## tetragonal SnCd2S3 (tin cadmium sulfide) (space group I4/mmm)
DFT-LDA results
remark: doubtful
density of states within about 0.2 eV of the Fermi energy: 0.134 states/eV per atom

## trigonal Bi2 Ge1 Sb2 Se7 (space group P3m1), [1-100], [0001] shear strain component = +3%
rev-vdW-DF2 results
mean nearest-neighbour (NN) spacing: 2.843 Å
distance from antimony to the closest atom in its first coordination shell: 2.805 Å
distance from Sb to its farthest first-shell neighbor: 3.025 Å